Simulation summary

Crystal, Space group, Method, Remark, Result, experiment
NaIn2NpBr6, R3, HSE, -, computed lowest direct bandgap 3.61 eV, -
Mg3PN, Pnma, HSE, -, computed lowest direct bandgap 2.37 eV; computed energy gap including spin-orbit interaction 2.37 eV, -
K2NaEuCl6, R-3m, HSE, -, computed lowest direct bandgap 2.65 eV, -
CmP3O9, C2221, HSE, -, computed lowest direct bandgap 7.27 eV; computed energy gap including spin-orbit interaction 6.33 eV, -
SbPoCl, P3m1, HSE, -, computed lowest direct bandgap 0.90 eV; computed energy gap including spin-orbit interaction 0.25 eV; computed smallest direct gap including spin–orbit coupling (SOC) 0.25 eV, -
InPF6, R-3m, HSE, -, computed lowest direct bandgap 6.01 eV; computed energy gap including spin-orbit interaction 5.66 eV, -
MnSeO4·5H2O, P-1, r2SCAN+U+rVV10, -, computed lowest direct bandgap 2.78 eV, -
Tl2CdBr2F2, I4/mmm, HSE, -, computed lowest direct bandgap 4.03 eV; computed energy gap including spin-orbit interaction 2.85 eV; computed smallest direct gap including spin–orbit coupling (SOC) 3.86 eV, -
NaPuBr6, R-3, r2SCAN+rVV10, -, computed lowest direct bandgap 0.79 eV; computed energy gap including spin-orbit interaction 0.80 eV, -
C8H8F6N2O4S2, Cc, HSE, -, computed lowest direct bandgap 5.80 eV; computed energy gap including spin-orbit interaction 5.80 eV, -
tetragonal thulium pyrogermanate, -, HSE, 4f levels left out, computed lowest direct bandgap 5.78 eV, -
CsSr2PaO5, Immm, HSE, -, computed lowest direct bandgap 5.18 eV; computed energy gap including spin-orbit interaction 4.91 eV; computed smallest direct gap including spin–orbit coupling (SOC) 4.91 eV, -
Ba4AsPBr2, P2/m, r2SCAN+rVV10, -, computed lowest direct bandgap 1.33 eV, -
Ga2AtBr, C2/m, r2SCAN+rVV10, -, computed lowest direct bandgap 0.55 eV; computed energy gap including spin-orbit interaction 0.25 eV; computed smallest direct gap including spin–orbit coupling (SOC) 0.34 eV, -
La2Bi7O14, P1, HSE, -, computed lowest direct bandgap 1.26 eV, -
zirconium(IV) sulfide, R-3m, HSE, -, computed lowest direct bandgap 2.43 eV; computed energy gap including spin-orbit interaction 1.63 eV, ZrS2 (P-3m1): band gap = 1.82 eV
Ac2PuN4, I4/mmm, HSE, -, computed lowest direct bandgap 0.86 eV, -
RbSrI2Br, P4/mmm, HSE, -, computed lowest direct bandgap 4.74 eV; computed energy gap including spin-orbit interaction 4.26 eV; computed smallest direct gap including spin–orbit coupling (SOC) 4.40 eV, -
C24H16Au2N8Pt, P-1, HSE, -, computed lowest direct bandgap 2.68 eV; computed energy gap including spin-orbit interaction 2.48 eV; computed smallest direct gap including spin–orbit coupling (SOC) 2.56 eV, -
C2H4N3O4PZn, Pca21, r2SCAN+rVV10, -, computed lowest direct bandgap 5.73 eV, -
manganoquadratite (AgMnAsS3), -, HSE, -, computed lowest direct bandgap 2.06 eV, -
Cs2TlGaCl6, Fm-3m, HSE, -, computed lowest direct bandgap 3.97 eV; computed energy gap including spin-orbit interaction 3.14 eV; computed smallest direct gap including spin–orbit coupling (SOC) 3.88 eV, -
barium aluminosilicate, P-3m1, HSE, -, computed lowest direct bandgap 6.00 eV; computed energy gap including spin-orbit interaction 6.00 eV, -
Th3AsN3, R-3, HSE, -, computed lowest direct bandgap 1.09 eV; computed energy gap including spin-orbit interaction 1.00 eV; computed smallest direct gap including spin–orbit coupling (SOC) 1.06 eV, -